Simulation summary

## rhombohedral SrCaNF (R3m)
HSE results
a: 3.645 Å
c: 17.94 Å
ρ_calc: 3.877 g/cc
mean nearest-neighbour distance: 2.513 Å
shortest interatomic distance: 2.424 Å

## U2RhC2 (I4/mmm), Si substituting for C, 1 in 10
BEEF-vdW results
density of states N(E) averaged over approximately E_F ± 0.4 eV: 1.496 states/eV per atom
spin polarisation near the Fermi level: 61.15 %
total spin magnetic moment of the cell: 11.72 μ_B
largest on-site spin moment: 1.764 μ_B

## monoclinic As2Se3 (C2/m)
HSE results
calculated largest gap near E_F: 1.080 eV
calculated highest occupied to lowest unoccupied eigenvalue gap: 1.080 eV
expt.: As2Se3 (amorphous): optical gap = 1.8 eV (bulk glass)

## half-Heusler TiIrAs (F-43m), (110) facet, 4.2 Å thick layer
r²SCAN results
CBM depth below vacuum: 3.94 eV

## kesterite Cu2ZnGeTe4, substitutional Hf impurity at the Cu site (site 2 of 2), substitution level 1/8
MACE-MPA-0 (machine-learned potential) results
substitution energy E_sub: 0.05 eV

## orthorhombic TiVGe (Pnma), (001) facet, 12.0 Å thick layer
PET-MAD-S 1.6 (machine-learned potential) results
γ_surf: 2.52 J/m^2

## monoclinic Sc3Se2S2 (C2/m)
WC results
remark: doubtful: it includes the strain energy of another functional's geometry
formation energy per atom: -1.99 eV/atom

## TlSnCl3 (R-3), neutral Tl-on-Sn antisite, 30-atom cell
HSE results
calculated largest gap near E_F: 1.463 eV
calculated highest occupied to lowest unoccupied eigenvalue gap: 0.695 eV
total spin magnetic moment of the cell: 0.999 μ_B
largest on-site spin moment: 0.350 μ_B

## CaRhCoP2 (I-4m2), neutral Co-on-Rh antisite, 25-atom cell
PBEsol+DMFT results
largest local d moment surviving at long times in the paramagnet: 0.488 μ_B
maximum short-time (τ = 0) d-shell moment: 1.432 μ_B

## Co2PtNi2Al5 (P4mm)
rev-vdW-DF2 results
density of states N(E) averaged over approximately E_F ± 0.4 eV: 0.471 states/eV per atom

## tetragonal LiBrF4 (I-4), neutral Br interstitial, cell size N_atoms = 48
r²SCAN results
max. displacement of host atoms: 0.532 Å

## orthorhombic YPS (Pnma), substitutional Sr impurity at the Y site (site 2 of 2), substitution level 1/16
GGA-PBEsol results
remark: doubtful: the cell isn't fully relaxed
total spin magnetic moment of the cell: 0.000 μ_B
largest on-site spin moment: 0.000 μ_B

## cubic Sc2IrCu (Fm-3m), neutral Sc antisite on the Ir site, cell size N_atoms = 32
vdW-DF3-opt2 results
density of states N(E) averaged over approximately E_F ± 0.4 eV: 0.662 states/eV per atom

## orthorhombic AuInSe2 (Fmm2)
r²SCAN results
volume: 28.9 Å^3/atom

## rhombohedral ordered Sc0.25In0.5Ga0.25N (R3m), substitutional Cd impurity at the In site (site 2 of 2), substitution level 1/8
DFT-LDA results
remark: doubtful: it includes the strain energy of another functional's geometry
substitution energy E_sub: 1.68 eV

## monoclinic InGaAl4Sb6 (Cm)
PET-OMAD-S (machine-learned potential) results
formation energy per atom: -0.10 eV/atom